Calculations on SiH3SiHSiH3 adsorbed on a silicon-terminated Mo3Si(110) slab precovered with 14.8 fluorine atoms per nm² (supercell area of 1.35 nm²) with rev-vdW-DF2 (remark: the surface itself rearranges; the layer rearranges into a lower form than its reference; may include a further rebuilding of the surface) yield a shortest bond between an Si atom of the adsorbate and an Si atom of the surface of 2.57 angstrom, a d_min(Si–Mo), adsorbate Si to surface Mo of 2.74 angstrom, a d_min(H–Mo), adsorbate H to surface Mo of 1.94 angstrom, a maximum Si–H bond distance in the adsorbate of 1.57 angstrom and a longest intra-adsorbate Si-Si bond length of 2.39 angstrom. Calculations on SiH3SiHSiH3 on Si-precovered (13.7 nm⁻²), Si-terminated NbSi2(10-12) (supercell area of 1.53 nm²) with rev-vdW-DF2 (remark: the layer has a lower arrangement that the search missed) yield a shortest bond between an Si atom of the adsorbate and an Si atom of the surface of 2.36 angstrom, a maximum Si–H bond distance in the adsorbate of 1.50 angstrom and a d(Si–Si) in the adsorbate of 2.35 angstrom.